{"formula": "Ca3Pd2As4", "sg": "C2/m", "case": "(110) surface, 8.1 Å film", "xc": "r²SCAN", "near-Fermi-level density of states (DOS, window half-width ≈ 0.2 eV) [states/eV per atom]": 0.360}
{"formula": "(11-20)-oriented Cu1 In2 Ni1 Pd1 surface", "sg": "P3m1", "case": "6.4 Å thin film", "xc": "HSE", "near-Fermi-level density of states (DOS, window half-width ≈ 0.2 eV) [states/eV per atom]": 0.432}
{"formula": "Al2Cu", "case": "(010) film, about 8 Å thick ({110} on the underlying cubic axes), with Co for the outermost Cu", "xc": "HSE", "remark": "doubtful", "near-Fermi-level density of states (DOS, window half-width ≈ 0.2 eV) [states/eV per atom]": 0.331}
{"formula": "B1 Br3 Cl2 Sc4", "sg": "C2/m", "xc": "TM", "near-Fermi-level density of states (DOS, window half-width ≈ 0.2 eV) [states/eV per atom]": 0.436}
{"formula": "(010)-oriented Al1 La2 Si1 surface", "sg": "P2_1/m", "case": "12.2 Å thin film", "xc": "HISS", "near-Fermi-level density of states (DOS, window half-width ≈ 0.2 eV) [states/eV per atom]": 0.428}
{"formula": "(100)-oriented Pt3 Ti2 Zn1 surface", "sg": "C2/m", "case": "8.2 Å thin film", "xc": "HSE12", "near-Fermi-level density of states (DOS, window half-width ≈ 0.2 eV) [states/eV per atom]": 0.209, "spin polarization around the Fermi energy [%]": -3.64, "largest local magnetic moment (spin contribution) [μ_B]": 0.838}
{"formula": "(010)-oriented As5 Sc6 Se1 surface", "sg": "C2/m", "case": "5.7 Å thin film", "xc": "GGA-PBEsol", "near-Fermi-level density of states (DOS, window half-width ≈ 0.2 eV) [states/eV per atom]": 0.505}
{"formula": "(001)-oriented La2 Ni1 S1 surface", "sg": "Cmcm", "case": "6.2 Å thin film", "xc": "HISS", "remark": "doubtful", "near-Fermi-level density of states (DOS, window half-width ≈ 0.2 eV) [states/eV per atom]": 0.339}